Calculated properties

Q: What does DFT (r2SCAN) give for a neutral S interstitial in SrS2 (space group I4/mcm) (24-atom cell, S-rich)?
A: The formation enthalpy is 1.7 eV.